Relaxed structures from a DFT study of randomly placed Ir atoms on Mo sites in Mo (Im-3m); 3.0 per 100 lattice sites

They can include metastable forms, forms that only their symmetry keeps from distorting, and reference structures, such as a clean host or a free molecule. Many lattices were held, and may come from another functional. Learned potentials proposed many of the starting structures, and made any amorphous part.

A periodic cell (6 Ir and 194 Mo atoms), relaxed in PBEsol with the lattice free:
200
Lattice="-3.1287 -6.2424 -12.4814 3.1271 -12.4725 6.2351 -14.0371 -1.5549 4.6673" pbc="T T T"
Mo -4.712 -7.796 -10.917
Mo -6.266 -9.361 -9.369
Mo -3.127 -9.359 -9.364
Mo -6.247 -6.243 -9.365
Mo -3.123 -6.242 -9.364
Mo -10.912 -7.767 -7.86
Mo -1.56 -14.039 -7.805
Mo -7.794 -10.923 -7.753
Mo -4.686 -10.916 -7.802
Mo -1.568 -10.919 -7.818
Mo -14.07 -7.757 -7.791
Mo -7.808 -7.799 -7.807
Mo -4.681 -7.793 -7.812
Mo -1.564 -7.803 -7.803
Mo -4.688 -4.68 -7.803
Mo -12.486 -12.469 -6.257
Mo -9.375 -12.508 -6.265
Mo -6.222 -12.501 -6.269
Mo -15.601 -9.362 -6.255
Mo -12.475 -9.332 -6.291
Mo -9.388 -9.33 -6.274
Mo -6.224 -9.339 -6.27
Mo -6.247 -15.6 -6.248
Mo -3.126 -15.598 -6.246
Mo -3.122 -12.477 -6.247
Mo -3.124 -9.361 -6.244
Mo -12.479 -6.189 -6.247
Mo -9.357 -6.232 -6.234
Mo -6.246 -6.241 -6.244
Mo -3.125 -6.238 -6.242
Mo -7.803 -17.185 -4.71
Mo -4.687 -17.157 -4.69
Mo -1.562 -17.154 -4.689
Mo -14.043 -14.032 -4.695
Mo -10.923 -14.035 -4.697
Mo -7.805 -14.01 -4.694
Mo -4.683 -14.036 -4.687
Mo -1.545 -14.035 -4.687
Mo -14.026 -10.914 -4.691
Mo -10.876 -10.919 -4.69
Ir -7.816 -10.92 -4.692
Mo -4.731 -10.917 -4.669
Mo -1.576 -10.918 -4.687
Mo -14.041 -7.797 -4.698
Mo -10.928 -7.798 -4.711
Mo -7.807 -7.844 -4.69
Mo -4.685 -7.798 -4.687
Mo -1.571 -7.806 -4.691
Mo -7.804 -4.675 -4.684
Mo -4.684 -4.677 -4.686
Mo -1.561 -4.679 -4.682
Mo -12.479 -9.356 -3.152
Mo -9.388 -18.75 -3.108
Mo -6.21 -18.699 -3.099
Mo -12.476 -15.598 -3.136
Mo -9.356 -15.614 -3.087
Mo -6.243 -15.593 -3.131
Mo -3.124 -15.593 -3.13
Mo -0.001 -15.592 -3.127
Mo -12.491 -12.467 -3.146
Mo -9.383 -12.503 -3.104
Mo -6.212 -12.487 -3.117
Mo -3.122 -12.475 -3.129
Mo -0.002 -12.475 -3.127
Mo -3.12 -9.359 -3.125
Mo -9.381 -9.334 -3.111
Mo -6.215 -9.335 -3.108
Mo -15.611 -6.244 -3.127
Mo -12.48 -6.238 -3.115
Mo -9.352 -6.245 -3.119
Mo -6.24 -6.237 -3.126
Mo -3.123 -6.239 -3.124
Mo -6.244 -3.121 -3.122
Mo -3.123 -3.121 -3.121
Mo -14.041 -17.151 -1.579
Mo -10.944 -17.163 -1.588
Mo -7.773 -17.177 -1.598
Mo -4.67 -17.144 -1.559
Mo -14.041 -14.031 -1.575
Mo -10.948 -14.016 -1.591
Mo -7.781 -14.017 -1.605
Mo -4.671 -14.043 -1.555
Mo -1.549 -14.043 -1.576
Mo -14.037 -10.914 -1.574
Mo -10.917 -10.911 -1.572
Mo -7.803 -10.912 -1.619
Mo -1.564 -10.917 -1.566
Mo -14.04 -7.795 -1.577
Mo -10.931 -7.786 -1.568
Mo -7.812 -7.786 -1.575
Mo -4.674 -7.791 -1.559
Mo -1.549 -7.786 -1.572
Mo -14.039 -4.674 -1.574
Mo -10.929 -4.682 -1.586
Mo -7.804 -4.677 -1.567
Mo -4.658 -4.685 -1.57
Mo -1.507 -4.676 -1.563
Mo -1.541 -1.562 -1.561
Mo -4.685 -10.92 -1.518
Mo -12.484 -18.703 -0.011
Mo -12.431 -15.59 -0.018
Ir -9.35 -15.58 -0.022
Mo -6.285 -15.593 -0.009
Mo -3.134 -15.592 -0.006
Mo 0.004 -15.592 -0.006
Mo -12.476 -12.471 -0.016
Mo -9.356 -12.52 -0.009
Mo -6.266 -12.5 -0.033
Mo -3.097 -12.495 -0.028
Mo 0.006 -12.475 -0.006
Mo -12.478 -9.357 -0.018
Mo -9.35 -9.383 -0.017
Mo 0.002 -9.358 -0.003
Mo -6.261 -9.333 -0.027
Mo -3.097 -9.332 -0.032
Mo -0.023 -6.259 0.019
Mo -12.487 -6.245 0.023
Mo -9.356 -6.243 -0.007
Mo -6.232 -6.243 -0.013
Mo -3.122 -6.233 -0.003
Mo -6.217 -3.157 -0.026
Mo -9.37 -3.13 0.026
Mo -3.124 -3.118 -0.002
Mo -0.021 -3.094 0.017
Mo 0.002 -0.002 -0.001
Mo 1.555 -14.024 1.547
Mo -14.035 -10.916 1.543
Mo -10.902 -10.91 1.544
Mo -7.752 -10.906 1.53
Ir -4.681 -10.917 1.548
Mo -14.061 -7.815 1.523
Mo -10.894 -7.812 1.525
Mo -7.798 -7.773 1.549
Mo -14.057 -4.65 1.522
Mo -10.918 -4.671 1.456
Mo -7.781 -4.636 1.529
Ir -7.751 -1.496 1.511
Mo -10.936 -17.172 1.566
Mo -7.775 -17.173 1.564
Mo -10.941 -14.009 1.568
Mo -7.769 -14.005 1.575
Mo -4.676 -13.986 1.57
Mo -1.559 -14.033 1.551
Mo -1.606 -10.915 1.55
Mo 1.546 -10.915 1.558
Mo -4.68 -7.843 1.555
Mo -1.567 -7.804 1.559
Mo -4.681 -4.694 1.574
Mo -1.565 -4.678 1.557
Mo -4.729 -1.562 1.558
Mo -12.472 -15.584 3.1
Mo -9.349 -15.588 3.056
Mo -6.229 -15.59 3.126
Mo -9.353 -12.466 3.104
Mo -6.249 -12.486 3.14
Mo -3.094 -12.498 3.138
Mo 0.007 -12.477 3.115
Mo -12.483 -12.443 3.111
Mo 0.004 -9.356 3.116
Mo -12.475 -9.301 3.103
Mo -9.358 -9.335 3.107
Mo -6.258 -9.33 3.139
Mo -3.096 -9.335 3.135
Ir -12.47 -6.228 3.111
Mo -9.405 -6.182 3.111
Mo -6.255 -6.233 3.108
Mo -3.122 -6.232 3.112
Mo 0.003 -6.234 3.115
Mo -12.423 -3.17 3.106
Mo -6.278 -3.144 3.134
Ir -9.41 -3.181 3.183
Mo -4.676 -10.913 4.625
Mo -10.91 -14.03 4.666
Mo -7.803 -14.041 4.679
Mo -4.675 -14.032 4.716
Mo -1.547 -14.039 4.684
Mo -10.916 -10.913 4.661
Mo -7.805 -10.905 4.654
Mo -1.543 -10.902 4.66
Mo 1.57 -10.917 4.673
Mo -10.898 -7.811 4.686
Mo -7.812 -7.795 4.664
Mo -4.68 -7.795 4.67
Mo -1.541 -7.791 4.674
Mo -10.921 -4.679 4.738
Mo -7.751 -4.701 4.696
Mo -9.352 -15.587 6.205
Mo -9.366 -12.463 6.217
Mo 0.006 -12.476 6.231
Mo -6.274 -12.447 6.207
Mo -3.088 -12.448 6.207
Mo -12.473 -9.357 6.224
Mo -9.342 -9.358 6.236
Mo -6.23 -9.356 6.249
Mo -12.49 -6.247 6.194
Mo -10.891 -14.03 7.785
Mo -7.75 -14.009 7.77
Mo -10.913 -10.91 7.785
Mo -7.79 -10.91 7.79
Mo -9.356 -12.498 9.334

A periodic cell (6 Ir and 194 Mo atoms), relaxed in PBEsol with the lattice free:
200
Lattice="0.0057 -6.2313 -12.4708 -12.4738 -6.2322 3.1239 -6.2454 12.4832 -6.243" pbc="T T T"
Mo -6.242 6.25 -18.667
Mo -7.82 4.671 -17.174
Mo -15.6 0.021 -15.588
Mo -12.49 0.031 -15.577
Mo -6.248 0.063 -15.604
Mo -12.477 3.141 -15.591
Mo -9.353 3.13 -15.589
Mo -6.236 3.177 -15.594
Ir -6.237 6.247 -15.582
Mo -17.133 1.601 -14.052
Mo -17.134 -1.558 -14.045
Ir -4.698 -1.551 -14.043
Mo -14.027 -1.542 -14.033
Mo -10.885 -1.538 -14.025
Mo -7.748 -1.55 -14.032
Mo -4.68 1.528 -14.033
Mo -14.033 1.576 -14.031
Mo -10.911 1.575 -14.03
Mo -7.796 1.571 -14.013
Mo -10.92 4.691 -14.036
Mo -7.824 4.665 -14.012
Mo -4.661 4.653 -14.017
Mo -15.593 -3.102 -12.468
Mo -12.476 -3.107 -12.471
Mo -3.106 -3.123 -12.461
Mo -15.643 0.016 -12.471
Mo -12.502 0.022 -12.477
Mo -9.359 0.01 -12.473
Mo -6.252 0.04 -12.457
Mo -15.6 3.135 -12.474
Mo -12.481 3.132 -12.472
Mo -6.235 3.131 -12.474
Mo -6.236 6.249 -12.52
Mo -9.353 6.251 -12.475
Mo -6.243 9.364 -12.477
Mo -9.357 -3.105 -12.446
Mo -6.265 -3.138 -12.446
Mo -3.096 0.032 -12.449
Mo -9.365 3.12 -12.444
Mo -4.661 -1.565 -10.974
Mo -14.076 -7.783 -10.908
Mo -10.928 -7.785 -10.906
Mo -7.796 -7.791 -10.907
Mo -4.673 -7.79 -10.908
Mo -14.034 -4.665 -10.931
Mo -10.937 -4.686 -10.932
Mo -7.78 -4.692 -10.925
Mo -4.674 -4.673 -10.913
Mo -1.568 -4.657 -10.929
Mo -14.034 -1.547 -10.914
Mo -10.942 -1.536 -10.942
Mo -7.763 -1.516 -10.935
Mo -17.128 1.602 -10.891
Mo -14.032 1.573 -10.896
Mo -10.913 1.576 -10.91
Mo -7.808 1.582 -10.854
Mo -4.686 1.566 -10.913
Mo -14.04 4.693 -10.918
Mo -10.925 4.699 -10.927
Mo -7.802 4.693 -10.915
Mo -4.679 4.687 -10.932
Mo -7.8 7.805 -10.916
Mo -9.343 -9.322 -9.358
Mo -12.471 -6.223 -9.353
Mo -9.349 -6.181 -9.355
Mo -6.216 -6.225 -9.354
Mo -3.067 -6.231 -9.353
Mo -12.429 -3.106 -9.35
Ir -9.342 -3.104 -9.356
Mo -3.136 -3.111 -9.353
Mo -9.397 -0.073 -9.381
Mo -15.595 0.015 -9.355
Mo -12.485 0.008 -9.357
Mo -6.217 -0.016 -9.377
Mo -3.125 0.008 -9.351
Mo -12.478 3.128 -9.353
Mo -3.122 3.124 -9.353
Mo -6.216 3.168 -9.376
Mo -9.356 6.245 -9.354
Mo -12.488 6.26 -9.363
Mo -6.233 6.255 -9.38
Mo -6.241 9.368 -9.357
Mo -12.47 -9.342 -9.348
Mo -15.567 -3.113 -9.342
Mo -6.285 -3.106 -9.349
Mo -15.59 3.141 -9.345
Mo -9.381 3.137 -9.318
Ir -7.764 1.517 -7.85
Mo -14.025 -7.786 -7.793
Mo -10.91 -7.784 -7.791
Mo -7.795 -7.785 -7.791
Mo -14.028 -4.658 -7.788
Mo -10.932 -4.688 -7.774
Mo -7.774 -4.676 -7.769
Mo -4.676 -4.673 -7.798
Mo -1.575 -4.652 -7.774
Mo -4.678 -1.552 -7.818
Mo -1.556 -1.552 -7.801
Mo -14.034 -1.544 -7.794
Mo -10.931 -1.532 -7.774
Mo -7.776 -1.469 -7.773
Mo -10.873 1.545 -7.818
Mo -17.152 1.576 -7.792
Mo -4.732 1.568 -7.797
Mo -7.779 4.649 -7.818
Mo -17.168 4.702 -7.807
Mo -14.039 4.69 -7.797
Mo -10.93 4.714 -7.848
Mo -4.681 4.687 -7.78
Mo -10.916 7.808 -7.8
Mo -7.783 7.788 -7.801
Mo -14.015 1.574 -7.748
Mo -9.353 -3.093 -6.284
Mo -15.617 -0.011 -6.257
Mo -12.46 -0.002 -6.253
Mo -15.601 3.151 -6.255
Mo -12.392 3.154 -6.261
Mo -12.476 -9.39 -6.229
Mo -12.485 -6.247 -6.224
Mo -9.355 -6.225 -6.235
Mo -6.225 -6.237 -6.227
Mo -12.474 -3.11 -6.233
Mo -6.238 -3.108 -6.237
Mo -3.125 -3.102 -6.23
Mo -9.382 0.044 -6.21
Mo -6.211 -0.004 -6.188
Mo -3.123 0.009 -6.236
Mo -6.275 3.147 -6.217
Mo -3.142 3.124 -6.24
Ir -9.408 3.183 -6.169
Mo -12.477 6.246 -6.235
Mo -9.359 6.197 -6.234
Mo -6.242 6.242 -6.245
Mo -15.598 6.251 -6.235
Mo -9.367 9.338 -6.248
Mo -6.243 9.361 -6.241
Mo -10.91 -7.785 -4.676
Mo -14.052 -4.651 -4.674
Mo -10.916 -4.67 -4.676
Mo -7.794 -4.671 -4.677
Mo -4.672 -4.674 -4.676
Mo -10.923 -1.564 -4.67
Mo -7.801 -1.555 -4.678
Mo -4.668 -1.567 -4.671
Mo -1.557 -1.559 -4.679
Mo -14.034 -1.504 -4.678
Mo -10.995 1.526 -4.657
Mo -7.802 1.536 -4.729
Mo -17.111 1.572 -4.675
Ir -14.028 1.576 -4.674
Mo -4.683 1.564 -4.68
Mo -14.035 4.644 -4.68
Mo -17.155 4.69 -4.682
Mo -10.945 4.71 -4.651
Mo -7.757 4.709 -4.652
Mo -14.041 7.79 -4.681
Mo -10.921 7.806 -4.68
Mo -7.808 7.81 -4.687
Mo -4.681 7.802 -4.684
Mo -4.682 4.683 -4.62
Mo -9.359 3.128 -3.151
Mo -12.477 -6.228 -3.111
Mo -9.354 -6.229 -3.112
Mo -12.484 -3.112 -3.117
Mo -9.359 -3.111 -3.137
Mo -6.238 -3.114 -3.118
Mo -3.116 -3.116 -3.112
Mo -15.619 -0.015 -3.098
Mo -12.465 -0.022 -3.087
Mo -9.353 0.011 -3.121
Mo -6.231 -0.003 -3.108
Mo -3.118 0.006 -3.117
Mo -15.614 3.146 -3.102
Mo -6.264 3.098 -3.145
Mo -3.103 3.102 -3.146
Mo -12.452 3.158 -3.1
Mo -9.362 6.243 -3.12
Mo -14.026 -4.678 -1.565
Mo -10.914 -4.672 -1.556
Mo -7.795 -4.671 -1.553
Mo -14.036 -1.551 -1.556
Mo -7.797 -1.553 -1.558
Mo -1.556 -1.561 -1.558
Mo -4.676 -1.543 -1.555
Mo -14.026 1.581 -1.611
Mo -10.913 1.567 -1.561
Mo -7.802 1.566 -1.579
Mo -4.684 1.606 -1.561
Mo -1.561 1.561 -1.561
Mo -10.905 -1.561 -1.548
Mo -12.475 -6.228 0.025
Mo -12.48 -3.111 0.003
Mo -9.356 -3.11 0
Mo -6.234 -3.118 0.002
Mo -15.574 0.032 -0.014
Mo -12.483 -0.003 -0.006
Mo -9.355 0.011 -0.001
Mo -6.23 -0.007 -0.007
Mo -3.118 -0.002 0.002
Mo -10.914 -4.674 1.564

A periodic cell (6 Ir and 194 Mo atoms), relaxed in PBEsol with the lattice free:
200
Lattice="-0.0017 12.4692 6.237 -0.0011 6.2328 -12.4703 -15.6036 0.0022 -0.0002" pbc="T T T"
Mo -14.045 7.793 -10.909
Mo -10.922 7.793 -10.909
Mo -7.802 7.79 -10.908
Mo -4.68 7.79 -10.909
Mo -1.563 7.81 -10.91
Mo -12.491 6.245 -9.36
Mo -9.366 6.229 -9.353
Mo -6.232 6.224 -9.364
Mo -3.119 6.179 -9.354
Mo -0.008 6.232 -9.355
Mo -3.121 9.33 -9.374
Mo -12.485 9.358 -9.352
Mo -9.363 9.352 -9.358
Mo -6.241 9.35 -9.354
Mo -0.004 9.352 -9.353
Mo -3.149 12.445 -9.33
Mo -15.582 12.453 -9.332
Mo -6.247 12.468 -9.336
Mo -14.049 4.675 -7.791
Mo -10.949 4.693 -7.823
Mo -7.777 4.688 -7.815
Mo -4.7 4.691 -7.771
Mo -1.542 4.693 -7.768
Mo -14.043 7.789 -7.794
Mo -10.921 7.792 -7.79
Mo -7.804 7.786 -7.794
Mo -4.683 7.786 -7.793
Mo -1.564 7.793 -7.79
Mo -14.037 10.9 -7.784
Mo -10.919 10.912 -7.786
Mo -7.803 10.906 -7.793
Mo -4.687 10.898 -7.788
Mo -1.566 10.912 -7.792
Mo -14.055 14.02 -7.782
Mo -10.921 14.03 -7.793
Mo -7.793 14.019 -7.781
Mo -4.679 14.024 -7.797
Mo -1.568 14.026 -7.843
Mo -15.59 3.119 -6.235
Mo -12.432 3.12 -6.234
Ir -9.388 3.136 -6.214
Mo -6.292 3.116 -6.235
Mo -3.127 3.126 -6.224
Mo -12.48 6.234 -6.233
Mo -9.37 6.178 -6.235
Mo -6.262 6.248 -6.235
Mo -3.121 6.234 -6.237
Mo -15.589 6.253 -6.235
Mo -9.373 9.324 -6.244
Mo -3.114 9.344 -6.248
Mo -12.483 9.355 -6.234
Mo -6.241 9.353 -6.234
Mo -0.003 9.355 -6.233
Mo -15.601 12.465 -6.241
Mo -12.482 12.472 -6.238
Mo -9.364 12.465 -6.234
Mo -6.249 12.459 -6.199
Mo -3.122 12.471 -6.233
Mo -12.485 15.587 -6.236
Mo -9.372 15.594 -6.223
Mo -6.242 15.581 -6.236
Mo -3.114 15.594 -6.196
Mo -0.002 15.584 -6.237
Mo -14.048 4.672 -4.679
Mo -7.778 4.693 -4.656
Mo -4.703 4.692 -4.703
Mo -1.542 4.692 -4.699
Mo -14.045 7.791 -4.678
Mo -10.922 7.795 -4.675
Mo -7.801 7.789 -4.68
Mo -4.681 7.786 -4.676
Mo -1.566 7.791 -4.655
Mo -14.044 10.913 -4.672
Mo -10.923 10.913 -4.656
Mo -7.829 10.885 -4.698
Mo -4.654 10.882 -4.699
Mo -1.561 10.909 -4.674
Mo -14.043 14.03 -4.67
Mo -10.924 14.028 -4.672
Mo -7.825 14.048 -4.688
Mo -4.683 14.027 -4.732
Mo -1.544 14.005 -4.716
Mo -14.044 17.145 -4.669
Mo -10.923 17.142 -4.694
Mo -7.805 17.141 -4.673
Mo -4.705 17.162 -4.692
Mo -1.54 17.169 -4.698
Mo -10.954 4.687 -4.645
Mo -9.351 3.124 -3.172
Mo -12.499 3.12 -3.118
Mo -6.199 3.123 -3.118
Ir -3.116 3.127 -3.127
Mo -0.05 3.118 -3.118
Mo -12.491 6.245 -3.106
Mo -9.366 6.237 -3.118
Mo -3.121 6.188 -3.121
Mo -0.004 6.234 -3.116
Mo -6.233 6.262 -3.105
Mo -12.483 9.353 -3.115
Mo -9.36 9.356 -3.117
Mo -6.241 9.404 -3.115
Mo -3.122 9.353 -3.119
Mo -0.003 9.352 -3.115
Ir -6.243 12.444 -3.129
Mo -12.478 12.462 -3.126
Mo -9.321 12.468 -3.118
Mo -3.171 12.519 -3.115
Mo -0.022 12.47 -3.116
Mo -6.192 15.533 -3.12
Mo -12.499 15.588 -3.117
Mo -9.35 15.586 -3.063
Ir -3.116 15.59 -3.107
Mo -0.054 15.583 -3.117
Mo -14.052 1.571 -1.552
Mo -10.92 1.56 -1.56
Mo -7.794 1.569 -1.552
Mo -14.033 4.666 -1.569
Mo -10.922 4.676 -1.553
Mo -7.805 4.674 -1.561
Mo -14.053 7.785 -1.566
Mo -10.92 7.795 -1.556
Mo -7.795 7.784 -1.567
Mo -4.68 7.795 -1.561
Mo -14.035 10.924 -1.565
Mo -1.563 10.91 -1.559
Mo -14.056 14.043 -1.565
Mo -10.947 14.001 -1.581
Mo -7.788 14.036 -1.563
Mo -4.7 1.536 -1.541
Mo -1.542 1.537 -1.538
Mo -4.711 4.687 -1.548
Mo -1.534 4.701 -1.528
Mo -1.566 7.795 -1.511
Mo -10.922 10.909 -1.505
Mo -7.833 10.884 -1.527
Mo -4.665 10.902 -1.544
Mo -4.681 14.032 -1.49
Mo -1.548 14.004 -1.535
Mo -15.588 0.001 -0.001
Mo -12.478 0.002 0
Mo -9.366 0.003 -0.002
Mo -3.118 0.001 -0.001
Mo -12.48 3.121 0.001
Mo -9.362 3.12 -0.021
Mo -6.24 3.123 0
Mo -3.123 3.115 -0.047
Mo -0.003 3.119 0.002
Mo -15.578 6.228 -0.011
Mo -12.483 6.239 0.005
Mo -9.364 6.238 0.002
Mo -6.251 6.246 0.016
Mo -3.15 6.208 -0.027
Mo -12.506 9.335 -0.02
Mo -9.349 9.343 -0.012
Mo -15.585 9.373 -0.02
Mo -6.242 9.353 0.002
Mo -3.14 9.368 -0.011
Mo -6.258 12.449 -0.044
Mo -15.591 12.455 0.002
Mo -12.503 12.494 -0.022
Mo -3.124 12.471 0.004
Mo -9.341 12.567 -0.022
Ir -10.914 10.921 1.549
Mo -4.701 14.01 1.542
Mo -1.544 13.986 1.537
Mo -14.045 4.678 1.557
Mo -10.922 4.696 1.564
Mo -7.802 4.675 1.559
Mo -4.679 4.675 1.56
Mo -1.562 4.724 1.565
Mo -14.087 7.796 1.561
Mo -10.934 7.845 1.559
Mo -7.787 7.794 1.56
Mo -4.632 7.794 1.559
Ir -1.569 7.783 1.562
Mo -14.001 10.916 1.56
Mo -7.849 10.914 1.563
Mo -4.695 10.912 1.561
Mo -1.55 10.86 1.558
Mo -10.95 13.947 1.584
Mo -14.049 14.031 1.555
Mo -7.777 14.009 1.58
Mo -12.477 6.242 3.115
Mo -9.365 6.238 3.117
Mo -12.505 9.335 3.133
Mo -9.339 9.333 3.138
Mo -15.584 9.376 3.137
Mo -6.242 9.351 3.117
Mo -12.514 12.481 3.149
Mo -9.339 12.497 3.138
Mo -6.233 12.461 3.108
Mo -3.119 12.524 3.116
Mo -0.006 12.468 3.119
Mo -3.141 9.396 3.157
Mo -10.918 10.912 4.626
Mo -14.035 10.922 4.688
Mo -7.804 10.911 4.678
Mo -4.691 10.918 4.685
Mo -1.564 10.908 4.674
Mo -6.26 12.468 6.232
